DFT results

Formula & Space group & System & Functional & Result \\
\hline
Lu$_{2}$Ni$_{3}$Si$_{5}$ (lutetium nickel silicide) & Ibam & - & r2SCAN & shear modulus μ 77.9 GPa; Young's modulus 199 GPa; Poisson ratio (ν) 0.28; mass per unit volume 7.71 g/cm3; incompressibility K 149 GPa; A^U 0.25 \\
aminophenazone (C$_{13}$H$_{17}$N$_{3}$O) & Cc & - & r²SCAN+rVV10 & n(N 2p) per atom summed over filled states 3.4; VBM-referenced center of mass of the occupied N 2p partial DOS -3.64 eV \\
SrCaMgSbP & Cmc2$_{1}$ & - & r²SCAN+rVV10 & K$_{0}$ 45 GPa \\
ordered RbZnSb$_{0.5}$As$_{0.5}$ & P$\bar{6}$m2 & - & r²SCAN+rVV10 & N(E$_{F}$) with SOC 0.008 per eV per atom \\
Sc$_{4}$Rh$_{2}$Pd$_{3}$ intermetallic & P$\bar{3}$m1 & - & r2SCAN & rhodium electric field gradient (V$_{zz}$) -7.54 ×10²¹ V/m²; EFG asymmetry parameter η at the Rh site 0.00 \\
Mg$_{2}$ZrIr intermetallic & F$\bar{4}$3m & - & r2SCAN & colour parameter L* 79; a* -2; yellowness (b*) -5; CIELAB chroma C* 5 \\
RbTl$_{2}$NpF$_{8}$ (rubidium thallium neptunium fluoride) & I$\bar{4}$m2 & - & r²SCAN+U & average Bader volume per Rb atom 25.1 Å^3; average Bader volume per Tl atom 29.5 Å^3; average Bader volume per Np atom 14.3 Å^3; average Bader volume per F atom 15.1 Å^3 \\
Li$_{6}$Zn$_{3}$(BO$_{3}$)$_{4}$ & P$\bar{1}$ & - & r2SCAN & elastic constant C$_{44}$ 43.5 GPa; elastic constant C$_{55}$ 58.6 GPa; elastic constant C$_{66}$ 38.8 GPa; elastic constant C$_{14}$ -16.6 GPa; elastic constant C$_{15}$ 2.9 GPa; elastic constant C$_{16}$ 4.3 GPa \\
Ag4IBr2Cl & I-42m & - & r²SCAN+rVV10 & hole effective mass in the ab plane 1.4 m₀; hole effective mass along the c axis 1.2 m₀ \\
Y3Ru4Al12 & P63/mmc & 99Ru Mössbauer spectrum & r2SCAN & mean isomer shift δ with respect to metallic ruthenium -0.25 mm/s \\
SrYAuS3 & P21/m & - & r2SCAN & average Bader volume per Sr atom 18.9 Å^3; average Bader volume per Y atom 14.2 Å^3; average Bader volume per Au atom 21.3 Å^3; average Bader volume per S atom 29.0 Å^3 \\
SrY$_{5}$In$_{6}$ intermetallic & Immm & - & r2SCAN & interband imaginary permittivity ε″ at 0.5 eV 15; interband imaginary permittivity ε″ at 0.75 eV 21; interband imaginary permittivity ε″ at 1 eV 34; interband imaginary permittivity ε″ at 1.25 eV 35; interband imaginary permittivity ε″ at 1.5 eV 29; interband imaginary permittivity ε″ at 2 eV 25 \\
TiNiAl & P-62m & - & r2SCAN & nearest-neighbour Ni–Al distance 2.37 Å; nearest-neighbour Ti–Ni distance 2.60 Å \\
C$_{12}$H$_{12}$MnN$_{10}$O$_{2}$ & P2$_{1}$/c & - & HSE06 & computed minimum direct energy gap 3.17 eV \\
SrSnSe$_{2}$ (strontium tin selenide) & P4/mmm & - & r²SCAN+rVV10 & slope of E$_{g}$ versus pressure -70.1 meV/GPa; computed band-gap deformation potential dE_g/d ln V 3.57 eV; computed slope of the minimum direct gap vs. ln(V/V$_{0}$) 3.57 eV; incompressibility K 50.9 GPa \\
UCuPO & P4/nmm & - & r2SCAN & average U Bader charge 2.20 e; average Cu Bader charge 0.21 e; average P Bader charge -1.13 e; average O Bader charge -1.29 e \\
TlGa$_{3}$Cl$_{8}$ (thallium gallium chloride) & C2/m & - & r²SCAN+rVV10 & thallium electric field gradient (V$_{zz}$) -10.4 ×10²¹ V/m²; EFG asymmetry parameter η at the Tl site 0.65 \\
TiNb$_{3}$C$_{2}$P$_{2}$ & P3m1 & - & r2SCAN & shear modulus μ 151 GPa; Young's modulus 371 GPa; Poisson ratio (ν) 0.22; mass per unit volume 6.40 g/cm3; incompressibility K 224 GPa; A^U 0.28 \\
SrBi$_{2}$TiO$_{6}$ (strontium bismuth titanium oxide) & R3 & - & r2SCAN & electron effective mass m* 2.40 m₀ \\
La$_{2}$Pd$_{3}$Si$_{2}$ (lanthanum palladium silicide) & C2/m & - & r2SCAN & shear modulus μ 35.3 GPa; Young's modulus 94.5 GPa; Poisson ratio (ν) 0.34; mass per unit volume 7.69 g/cm3; incompressibility K 95.9 GPa; A^U 0.78 \\
Ca$_{2}$RhPt$_{3}$Ge$_{4}$ (calcium rhodium platinum germanide) & P$\bar{4}$m2 & - & r2SCAN & free-carrier plasma energy without interband screening 4.29 eV; lowest principal unscreened plasma frequency 2.09 eV; lowest plasmon energy 15.05 eV; localised surface plasmon Q factor (−ε$_{1}$/ε$_{2}$) for 633 nm light 0.41; percentage of solar radiation absorbed by an opaque slab 38 %; T$_{vis}$ of a 10 nm film 31 % \\
SrCaN2 & C2/m & - & HSE06 & max abs(m) in N atomic spheres 0.28 Bohr magnetons \\
NaTlTe$_{2}$ (sodium thallium telluride) & P$\bar{6}$m2 & - & r²SCAN+rVV10 & 400–700 nm absorption cross section per volume of a sphere in water in the small-particle limit 10 μm²/μm³; 700–1350 nm absorption cross section per volume of a sphere in water in the small-particle limit 4.9 μm²/μm³ \\
MgPt$_{5}$P (magnesium platinum phosphide) & P4/mmm & - & r2SCAN & elastic constant C$_{11}$ 315 GPa; elastic constant C$_{12}$ 209 GPa; elastic constant C$_{13}$ 145 GPa; elastic constant C$_{33}$ 337 GPa; elastic constant C$_{44}$ 69.0 GPa; elastic constant C$_{66}$ 139 GPa \\